Simulation summary

Crystal & System & Method & Remark & Attractive force drawing F back to the surface after 55.91 fs [eV/Å] \\
\hline
reconstructed clean monoclinic HfO2(001) after O → 2 F replacement at a density of 0.9 per nm² & recoil ejection of F from the surface, single trajectory, topmost F bonded to 2 Hf atoms of the slab and given 8.717 eV of kinetic energy along the outward normal, 1.06 nm² supercell, T = 0 K & r2SCAN molecular dynamics & the fragment may still share charge with the slab where its flight was stopped & 0.37 \\